Simulation summary

compound & space group & method & result \\
\hline
Al$_3$Ca$_3$Cd$_2$Zn & P$\bar{6}$2m, no. 189 & r2SCAN & formation energy per atom -0.31 eV per atom \\
ordered ZnSi$_{0.5}$Ge$_{0.5}$Se$_3$ & R3, no. 146 & rVV10 & volume 23.1 Å³/atom \\